At the optB88-vdW level, GaBNAs (Amm2) shows a computed smallest direct gap of 1.433 eV.

According to DFT-LDA, Fe₂CdSiP (I4mm) (remark: doubtful: it includes the strain energy of another functional's geometry) has an energy of formation of -0.36 eV per atom.